First-principles data

Task: estimate the r²SCAN result for the 15 O atoms (those within 4 Å of the defect) at an O vacancy holding one H (charge -1; as H on metal; the missing O was bonded to 3 In; nearest metals In at 1.6 Å, In at 1.9 Å, In at 2.1 Å, Zn at 3.0 Å and Zn at 3.3 Å) in underdense amorphous InGaZnO4 of density 4.75 g/cm³ (remark: not checked against measurements; a learned potential made the glass; it may ionize in a larger cell; metals trap two of the electrons, and in HSE06 such forms are almost never as stable as charge +1; without the cell's charged background, about 0.2 eV higher per unit of positive charge).
Answer: mean initial-state O 1s binding-energy shift (relative to the same atoms without the defect) -0.28 eV